First-principles data

Formula; Symmetry; Case; Theory; Remark; Result
wurtzite Al0.75Sc0.25N with oxygen substituted on 6.25% of anion sites and a compensating cation-vacancy concentration of 2.08% of cation sites; -; (0001) film, in-plane biaxial strain +3%, a single quasi-random Al35Sc12N45O3 configuration; r2SCAN+rVV10; not checked against measurements; "a-axis length 3.318 Å; c-axis lattice constant 4.838 Å"
Si(111), with one H on each top Si atom, then modified (H replaced by Cl: 7.8 per nm²); -; recoil ejection of SiCl from the surface, kick along the outward normal to the group SiCl as a whole, which has 3 Si-Si bonds to the surface and whose Si lies 2.06 Å below the highest atom, 1.15 nm² cell at 0 K; r2SCAN meta-GGA; Bader's method divides the host's own bonds unreliably; "pre-recoil Bader charge QB of the Si that receives the kick 0.70 e; average QTAIM charge of the Si atoms directly bonded to it before the impulse 0.05 e"
bare Mo(110) vs. a-SiO2 (4.1 OH/nm²); -; "initial uptake of MoO2Br2 after the inhibitor acetylacetone (enol) (100 Pa; a full layer wherever it stays), p_precursor = 10 Pa"; transition-state theory on rev-vdW-DF2//r2SCAN+rVV10 (no better than guessing on published processes); "this method missed its lab check on sticking probabilities; first steps on ideal surfaces, not a film's selectivity; one patch of a glass that a learned potential made; the limits are for a further step that takes 1 s or no time; the slab has a lower form; this approach missed its lab check on selectivity; uptake on Mo(110) is rough"; "lower limit of log_10[R_uptake(Mo(110))/R_uptake(SiO2)] at 250 °C -6.7; lower limit of log_10[R_uptake(Mo(110))/R_uptake(SiO2)] at 400 °C -8.1; lower limit of log_10[R_uptake(Mo(110))/R_uptake(SiO2)] at 550 °C -9.1; upper limit of log10(R_Mo(110)/R_SiO2) for uptake at 250 °C -0.5; upper limit of log10(R_Mo(110)/R_SiO2) for uptake at 400 °C -0.3; upper limit of log10(R_Mo(110)/R_SiO2) for uptake at 550 °C -0.2"
single hydrogen atom on a perfect, unsupported monolayer of hexagonal BN; -; as landed; HSE06-D3(BJ) on r2SCAN+rVV10 geometries; -; "total spin magnetic moment 1 Bohr magnetons; calculated Γ-point energy gap Eg in a supercell with 72 sheet atoms 5.08 eV"
P4mm BaTiO3(001) ferroelectric capacitor with SrO-terminated SrRuO3(001) top and bottom electrodes in short circuit; -; 17 cation planes thick, ending in TiO2, cubic perovskite SrRuO3 strained to fit the film, abrupt single-domain model, with Hf in place of all the outermost cations at its top interface, polarized toward the top interface; HSE06 band edges on the r2SCAN+rVV10 line-up; this method missed its lab check; "electron Schottky barrier height with polarization pointing away from the interface 1.52 eV; n-type Schottky barrier with polarisation pointing towards the interface 0.81 eV; p-type SBH (polarization away from the interface) 1.79 eV; hole SBH at the interface on the head side of the polarization vector 2.50 eV"
gaseous AsOCl⁻; -; doublet, anion of: chlorooxoarsenic; ωB97X-D3(BJ); -; "charge on the As atom from Hirshfeld population analysis (HPA) -0.07 e; charge on the O atom from Hirshfeld population analysis (HPA) -0.51 e; charge on the Cl atom from Hirshfeld population analysis (HPA) -0.42 e; unpaired spin population on arsenic from Hirshfeld analysis 0.70; unpaired spin population on oxygen from Hirshfeld analysis 0.26; unpaired spin population on chlorine from Hirshfeld analysis 0.05"
bare Cu(111); -; "surface Cu atom (bonded to 9 Cu, and to Hf of the adsorbate; 0.1 Å below the adsorbate-free surface's top heavy atom; one of 2 alike) beside intact adsorbed Hf(OMe)4, coverage 1.14 per nm²"; PBEsol ΔSCF on r2SCAN+rVV10 geometries; its lab check passed, but had no case like this; "BE(Cu 2p3/2) relative to the Fermi edge with single-line experimental calibration 932.68 eV; ΔEB(Cu 2p3/2) relative to the substrate line -0.13 eV"
dissociative ionization of gaseous SiCl3(OSiH3) into SiCl2(OSiH3) + Cl⁺ + 2 e⁻ by electron impact; -; -; CCSD(T)//ωB97X-D3(BJ); not checked against measurements; thermochemical threshold at 0 K 17.73 eV
Mg2Ir5GeB2; P4/mbm; r2SCAN structure; HSE06 hybrid DFT; -; "Sharvin conductance per unit area through the (001) plane 0.367 ×10¹⁵ S/m²; Sharvin conductance per unit area through the (100) plane 0.207 ×10¹⁵ S/m²; Sharvin conductance per unit area through the (110) plane 0.198 ×10¹⁵ S/m²; Sharvin conductance per unit area through the (101) plane 0.357 ×10¹⁵ S/m²; Sharvin conductance per unit area through the (111) plane 0.349 ×10¹⁵ S/m²"
reaction PO2(OH)(g) → PO2(g) + OH(g); -; -; CCSD(T)//ωB97X-D3(BJ); not checked against measurements; bond dissociation energy at 0 K 4.53 eV
Zr; P63/mmc, hexagonal; 1/3[2-1-10](0001) slip; RPBE on r2SCAN geometries; not checked against measurements; unstable stacking energy, atoms relaxed only perpendicular to the fault plane 453 mJ/m²
gas-phase dissociative electron attachment e⁻ + Hhfac → CF3C(OH)CC(O)CF3⁻ + H; -; parent molecule: hexafluoroacetylacetone (enol); r2SCAN-D4//ωB97X-D3(BJ); not checked against measurements; thermochemical threshold at 0 K 1.71 eV
reaction Rh(acac)* + H* → Rh* + Hacac* on Rh(211); -; Hacac: acetylacetone (enol), acac: acetylacetonate; r2SCAN+rVV10//rev-vdW-DF2; "this method puts whole depositions too far uphill; the slab's lower magnetic state isn't used"; ΔEr (each adsorbed species calculated separately) 0.37 eV
the reaction Ru(Me-amd)2(CO)2(g) → Ru(s) + 2 C2H4(g) + 4 HCN(g) + 2 CO(g) + 3 H2(g); -; Me-amd: N,N'-dimethylacetamidinate; optB88-vdW//rev-vdW-DF2; this method missed its lab check, putting depositions too far uphill; "reaction energy from total electronic energies 9.60 eV; Gibbs free energy of reaction at 200 °C and 1 bar partial pressure of each gas 1.50 eV; Gibbs free energy of reaction at 300 °C and 1 bar partial pressure of each gas 0.08 eV; Gibbs free energy of reaction at 400 °C and 1 bar partial pressure of each gas -1.35 eV"
Mo (110), bare; -; "reaction MoCl5 → MoCl4* + Cl* at a full inhibitor layer of benzenethiol (bound by PhSH → C6H5* + S* + ½ H2; 2.0 per nm²), less one molecule per cell,, A = 1.54 nm², P = 10 Pa"; transition-state theory on r2SCAN+rVV10; "not checked against measurements; from a constrained structure, not a true saddle; with estimated vibrations"; "activation energy for reaction out of the adsorbed state from the Arrhenius equation at 400 °C 0.02 eV; log10 of the prefactor of the reaction from the adsorbed state in s⁻¹ at 400 °C 13.2; decadic logarithm of the rate coefficient in s⁻¹ for reaction out of the adsorbed state at 400 °C 13.1; log10 of forward reaction events per site per second at 400 °C, disregarding the reverse reaction 4.1"
alpha-quartz SiO2; P3221, trigonal; Si-site C paired with Si-site Ge (CSi–GeSi), charge +1, spin 1/2, about C1 symmetry, nucleus: Ge with 4 O at 1.71 to 1.82 Å, part of the defect, 4.14 Å from the atom with the most spin; r2SCAN on HSE06 geometries; the isotropic part lacks core polarization; "isotropic component of the germanium-73 hyperfine tensor 0.14 MHz; uniaxial part (A∥ − A_iso)/2 of the Ge-73 hyperfine tensor -0.03 MHz"